Calculated properties

NaNbS₂ (P6₃/mmc, hexagonal) | r2SCAN | bulk over shear modulus: 1.53 | longitudinal sound speed: 6.11 km/s | transverse sound speed: 3.61 km/s | mean sound speed: 4.00 km/s | Debye temperature: 456 K | minimum lattice thermal conductivity: 1.1 W/(m K)
AcAuZn (P63/mmc) | r2SCAN | field gradient Vzz (Ac): -2.12 ×10²¹ V/m² | field gradient's asymmetry (Ac): 0.00 | field gradient Vzz (Zn): 9.91 ×10²¹ V/m² | field gradient's asymmetry (Zn): 0.00 | quadrupole coupling size (Zn): 29.2 MHz | highest NQR line (Zn): 8.77 MHz